In experiments on GaLiS2 (Pna21), the band gap is 4.15 eV. Calculations on tetragonal GaLiS2 (I-42d) with r2SCAN0+SOC yield a computed energy gap of 5.2 eV.
Calculations on tetragonal Al4Ru2Sc3Ti3 (I4/mmm) (+6.75% shear, axes [100] and [001]) with DFT-HSE06 yield a computed energy gap of 0.0 eV.
Calculations on tetragonal AsCdPt5 (P4/mmm) with DFT-HSE06 yield a computed energy gap of 0.0 eV.
Calculations on rhombohedral KRhS2 (R-3m) with DFT-HSE06 yield a computed energy gap of 2.2 eV.
With DFT-PBEsol, we obtain for NaTaAs2 (I-42d) a computed energy gap of 0.8 eV.
Calculations on cubic Al2IrRh (Fm-3m) with DFT-r2SCAN yield a computed energy gap of 0.0 eV.
With DFT-HSE06, we obtain for rhombohedral CoGeNiSi3 (R3m) ([0001] axis strained uniaxially by -0.8%) a computed energy gap of 0.0 eV.
With DFT-HSE06, we obtain for MgZnTe2 (R3m) (+1.5% biaxial strain in the (0001) plane, other dimensions held) a computed energy gap of 2.1 eV.
With CAM-B3LYP, we obtain for trigonal ordered MgS0.5Te0.5 (P3m1) a computed energy gap of 5.1 eV.
As measured, unstrained Al2Se3 (defect wurtzite, P63mc) has a band gap of 3.1 eV (300 K). Calculations on rhombohedral Al2Se3 (R-3c) (same cell size and shape as Cr2Se3) with DFT-PBEsol yield a computed energy gap of 1.7 eV.
With rSCAN, we obtain for tetragonal AlGa2P3 (I-4m2) a computed energy gap of 1.9 eV.
Calculations on rhombohedral Ba2O9SrW2 (R-3m) (+3.38% shear, axes [1-100] and [0001]) with DFT (LDA) yield a computed energy gap of 2.6 eV.